Calculated properties

Crystal & Case & Theory & Remark & Lower bound on the uptake rate on W(110) relative to that on Si3N4 at 150 °C, as log10 & Lower bound on the uptake rate on W(110) relative to that on Si3N4 at 250 °C, as log10 & Lower bound on the uptake rate on W(110) relative to that on Si3N4 at 350 °C, as log10 & Upper limit of log10(R_W(110)/R_Si3N4) for uptake at 150 °C & Upper limit of log10(R_W(110)/R_Si3N4) for uptake at 250 °C & Upper limit of log10(R_W(110)/R_Si3N4) for uptake at 350 °C \\
\hline
bare W(110) vs. amorphous Si3N4, NH2 and NH densities 4.3 and 4.3 nm⁻² & initial uptake of Mo(C6H6)2 after the inhibitor acetylacetone (enol) (100 Pa; a full layer wherever it stays), p_precursor = 10 Pa & transition-state theory on rev-vdW-DF2//r²SCAN+rVV10 (no better than guessing on published processes) & this method missed its lab check on sticking probabilities; first steps on ideal surfaces, not a film's selectivity; one patch of a glass that a learned potential made; the limits are for a further step that takes 1 s or no time; the slab has a lower form; this approach missed its lab check on selectivity; uptake on Si3N4 may be too low; uptake on W(110) is rough & -5.8 & -4.8 & -4.1 & -2.2 & -2.0 & -1.9 \\